Q: What does HSE06 give for Ag3Br3Cl2 in Cm?
A: The near-Fermi-level density of states (DOS, window half-width ≈ 0.4 eV) is 0.251 states/eV per atom.

Q: What does HSE12s give for the (100) surface plane of V$_{2}$In in I4/mmm (film 7.9 angstroms in thickness) (remark: doubtful: it includes the strain energy of another functional's geometry)?
A: The E$_{surf}$ is 2.11 J/m^2.

Task: estimate the MS0 result for a neutral V vacancy in V3Ag2SbS6 in P-62m (36-atom cell).
Answer: near-Fermi-level density of states (DOS, window half-width ≈ 0.4 eV) 0.459 states/eV per atom

Task: estimate the r2SCAN result for the (100) surface of MgGaNO in Pca21 (8.4 Å film).
Answer: EA 3.07 eV

Task: estimate the optPBE-vdW result for a neutral vacant Fe site (site 1 of 3) in Sr$_{4}$RuFe$_{3}$O$_{12}$ in P4/mmm (supercell size: 40 atoms) (remark: doubtful: the cells may be in different spin or electronic states, so their differences needn't come from the stated change).
Answer: near-Fermi-level density of states (DOS, window half-width ≈ 0.4 eV) 0.368 states/eV per atom, DOS spin polarization near E$_{F}$ 28.68 % and net spin magnetization integrated over the cell 21.25 μ_B

Q: What does r2SCAN give for Mn3FeP2 in Pm (remark: doubtful: the run may have ended in a false, metastable or unconverged electronic or spin state)?
A: The DOS spin polarization near E$_{F}$ is -0.79 %.

Task: estimate the PET-MAD-S 1.6 (machine-learned potential) result for PdAu3In2 in C2/m.
Answer: lowest optical-branch frequency at the BZ center (negative for an imaginary mode) 30.65 cm-1

Q: What does vdW-DF-cx give for the (110) surface of ZrPd2Ag in P4/mmm (9.7 Å film)?
A: The near-Fermi-level density of states (DOS, window half-width ≈ 0.2 eV) is 0.439 states/eV per atom.

Task: estimate the HISS result for SrSbS$_{2}$I in P2$_{1}$/m.
Answer: calculated bandgap energy 2.75 eV

Task: estimate the r2SCAN result for a Cd dopant on a Sn site (8-fold site) in YMn₆Ga₂Sn₄ in #191 (1 of 12 replaced).
Answer: near-Fermi-level density of states (DOS, window half-width ≈ 0.4 eV) 0.642 states/eV per atom, DOS spin polarization near E$_{F}$ -36.92 %, net spin magnetization integrated over the cell 46.39 μ_B and highest spin moment of any atom 2.932 μ_B

Q: What does HSE06 give for Li4Sr4Bi3Sb in I4mm?
A: The bulk modulus K is 33 GPa.

Q: What does PBEsol+DMFT give for the (100) surface plane of VW$_{3}$N$_{4}$ in Imm2 (film 5.7 angstroms in thickness)?
A: The maximum dynamically screened moment of a d shell in the paramagnetic state is 0.713 μ_B, the largest equal-time local magnetic moment of any d shell is 1.860 μ_B and the quasiparticle mass enhancement factor m*/m$_{b}$ is 1.276.

Q: What does r2SCAN give for Ra$_{4}$Mg$_{4}$SbP$_{3}$H$_{4}$ in P3m1?
A: The heat of formation is -0.86 eV atom⁻¹.

Q: What does vdW-DF-cx give for the (11$\bar{2}$0) surface plane of Rh$_{3}$Sn$_{4}$ in R$\bar{3}$m (film 10.2 angstroms in thickness)?
A: The near-Fermi-level density of states (DOS, window half-width ≈ 0.2 eV) is 0.576 states/eV per atom.

Task: estimate the r2SCAN result for a neutral H vacancy in Ba4N2HBr in R-3m (32-atom cell, from the pure elements).
Answer: defect formation enthalpy ΔH$_{f}$ 1.04 eV

Q: What does HSE06 give for Rb$_{2}$OsO$_{2}$F$_{4}$ in C2/m?
A: The length of lattice vector a is 10.24 Å, the lattice parameter b is 6.183 Å and the c is 4.911 Å.

Q: What does TM give for a neutral Ga-on-P antisite (site 1 of 3) in GaAlPSb in P3m1 (48-atom cell) (remark: doubtful: the moment doesn't fit the electron count, so bands are partly filled on this k-mesh)?
A: The net spin magnetization integrated over the cell is 1.372 μ_B and the highest spin moment of any atom is 0.188 μ_B.

Q: What does PET-OMAD-S (machine-learned potential) give for TiNb4Mo5 in P4/mmm?
A: The G$_{H}$ is 44.94 GPa, the E$_{VRH}$ is 125.0 GPa, the c$_{11}$ is 295.5 GPa, the c$_{12}$ is 140.5 GPa, the c$_{13}$ is 139.4 GPa and the c$_{33}$ is 293.3 GPa.

Q: What does HSE06 give for a film with its surfaces parallel to the (001) planes of Co$_{2}$Pt (ca. 11 Å thick, outermost cobalt exchanged for rhodium)?
A: The workfunction is 5.11 eV.

Task: estimate the HSE06 result for a film with its surfaces parallel to the (100) planes of Ba$_{2}$Au$_{5}$Ga (around 10 Å in thickness, indices relative to the ordered structure's axes, outermost Au exchanged for Cu).
Answer: calculated bandgap energy 0.00 eV

Q: What does HSE06 give for Te-site I (3-fold site) in Chevrel-phase Mo$_{3}$Te$_{4}$ (substitution level 1/16) (remark: doubtful: it includes the strain energy of another functional's geometry)?
A: The energy of substitution is -0.25 eV.

Task: estimate the PBEsol result for BaMgAsF in P4/nmm.
Answer: heat of formation -2.09 eV atom⁻¹

Q: What does PET-MAD-S 1.6 (machine-learned potential) give for a neutral Sr interstitial in Sr2Zn4InAl3 in P-4m2 (30-atom cell, from the pure elements)?
A: The defect formation enthalpy ΔH$_{f}$ is 3.04 eV.

Q: What does BEEF-vdW give for SrAcFeO$_{4}$ in I4mm?
A: The near-Fermi-level density of states (DOS, window half-width ≈ 0.4 eV) is 0.400 states/eV per atom, the DOS spin polarization near E$_{F}$ is -64.74 % and the highest spin moment of any atom is 3.548 μ_B.

Task: estimate the PBEsol result for Co$_{2}$PdNi in I$\bar{4}$m2.
Answer: magnetic moment 1.13 μB per atom

Task: estimate the LDA result for the (010) surface of Fe3Ni4 in Immm (8.8 Å film).
Answer: calculated bandgap energy 0.00 eV

Task: estimate the HSE06 result for a neutral Cl vacancy (2-fold site) in a sheet of AgAuCl4 (36-atom cell).
Answer: calculated maximum gap around the Fermi energy 1.865 eV, calculated energy gap between occupied and unoccupied states 1.865 eV, net spin magnetization integrated over the cell 1 μ_B and highest spin moment of any atom 0.392 μ_B

Task: estimate the r2SCAN result for CoRuCuAl$_{3}$ in I4/mmm (remark: doubtful: the average over energy may be far from the value at the Fermi level itself, and can even change the other way).
Answer: near-Fermi-level density of states (DOS, window half-width ≈ 0.4 eV) 0.305 states/eV per atom

Q: What does BLYP give for a film with its surfaces parallel to the (001) planes of vanadium tetraphosphide (VP$_{4}$) (with a thickness of about 8 Å) (remark: doubtful: this method may have relaxed the cell to another structure than the given one)?
A: The workfunction is 4.84 eV.

Task: estimate the HSE06 result for Se-site Bi (site 1 of 3) in ordered W$_{0.25}$Mo$_{0.75}$Se$_{1.5}$Te$_{0.5}$ in Cm (substitution level 1/12) (remark: doubtful).
Answer: net spin magnetization integrated over the cell 0.500 μ_B and highest spin moment of any atom 0.188 μ_B

Task: estimate the TASK result for an isolated sheet of UO$_{2}$Br.
Answer: magnetic moment 0.25 μB per atom

Q: What does r2SCAN give for a neutral Ti-on-Mo antisite defect in TiTaMo$_{2}$Co$_{12}$ in P$\bar{6}$m2 (48-atom supercell, referenced to the pure elements)?
A: The defect formation enthalpy ΔH$_{f}$ is -0.87 eV.